Computed values

Within MACE-MPA-0 (machine-learned potential), a (11-20)-oriented Cu3Ir surface [R-3m] (thickness t = 6.5 Å) is found to have an E_surf of 1.81 J/m^2.
The (001) surface of Si [C2/m] (12.5 Å film, hydrogen-capped) was studied in GGA-PBEsol, where its EA equals 3.87 eV.
Within GGA-PBEsol, a (010)-oriented Co2NiSe4 surface [C2/m] (thickness t = 5.3 Å) is found to have a work function Φ of 5.10 eV.
A Cr atom occupying a Sn lattice site in 4H-tin disulfide (on 1 of 8 sublattice sites) was studied in PET-OMat-S (machine-learned potential) (remark: doubtful: it includes the strain energy of another functional's geometry), where its substitution energy equals 0.04 eV.